First-principles data

| Compound | Symmetry | Case | Method | Remark | Result |
|---|---|---|---|---|---|
| Ga5N3PAs | Imm2 | - | PET-OMAD-S (machine-learned potential) | - | elastic Debye temperature 438.0 K |
| CaSnTe2 | P4/mmm | - | r2SCAN meta-GGA | - | volume 33 Å³ per atom |
| TiTaNb2 | F-43m | - | PET-OMAD-S (machine-learned potential) | - | volume 17 Å³ per atom |
| Ti2VBi | P4/mmm | - | r2SCAN meta-GGA | - | density 8.325 g/cm³; mean distance to the nearest neighbour 2.783 Å; lattice constant a 3.453 Å; lattice constant c 5.951 Å; mean distance from the V site to its 10 nearest neighbours 2.828 Å |
| InGaAlBP4 | I-4 | - | r2SCAN meta-GGA | - | highest zone-centre vibration of the computed cell 610.0 cm⁻¹; energy of mixing from Ga2AlBP4 and In2AlBP4 in the I-42m structure 5.977 meV/atom |
| Ca2Cu2NAs | P-6m2 | - | HISS | - | density of states within about 0.2 eV of the Fermi level 0.019 states/eV per atom |
| CsLiZnSe2 | I-4m2 | on the lattice of CsLiZnS2 | HISS+SOC | - | computed band gap 3.6 eV |
| SrCu3O4 | Cmmm | -1.5% uniaxial strain along [010], other dimensions held | r2SCAN meta-GGA | without LO-TO splitting | highest zone-center phonon frequency 626 cm⁻¹ |
| CsLaSe2 | P-3m1 | - | MS0 | - | mean electron effective mass 0.66 electron masses |
| TiIr7 | Fm-3m | +2% biaxial strain in the (001) plane | r2SCAN meta-GGA | - | density of states within about 0.2 eV of the Fermi level 0.609 states/eV per atom; energy relative to the unstrained cell 20.68 meV/atom; mean in-plane stress, positive in tension 11.25 GPa |
| Hf2Nb2N3 | I4/mmm | - | MACE-MPA-0 (machine-learned potential) | - | formation energy -1.3 eV per atom |
| CsAu3Te2 | P-3m1 | - | HSE06 hybrid DFT | - | computed smallest direct gap 3.315 eV |
| Sr2RhAg | P4/mmm | - | HISS | doubtful | density of states within about 0.2 eV of the Fermi level 0.186 states/eV per atom |
| Ca2AlVO6 | Fm-3m | - | N12 | doubtful | mean electron effective mass 1.23 electron masses |
| SnGe2O6 | P-31m | - | rigid-ion Morse (force field) | - | bulk modulus 238 GPa |
| Li5NbO5 | C2/m | - | vdW-DF-cx | - | formation energy -2.4 eV per atom |